| Crystal | Symmetry | Case | Method | Mean atomic volume [Å³ per atom] |
|---|---|---|---|---|
| Hf$_{3}$PtSe$_{8}$ | P1, no. 1 | (001) biaxial strain, ε = -3% | rev-vdW-DF2 | 23.1 |